Pb2HgSTe2 (space group #139) by TASK -> calculated bandgap 0.44 eV